Calculated properties

Compound	System	Theory	Remark	E_ads (negative for stable adsorption) [eV]
SF6 adsorbed on amorphous HfO2 with 6.7 F per nm²	coverage 0.84 per nm², intact	rev-vdW-DF2//r2SCAN+rVV10	not checked against measurements; one small patch, and a learned potential made the glass; the surface is metastable, as it has a lower form	-0.36
EtOH adsorbed on GaN(10-10), with one OH on each top Ga and one H on each top N	molecular adsorbate, areal density 1.01 nm⁻²	ωB97M-V//r2SCAN+rVV10	not checked against measurements	-0.76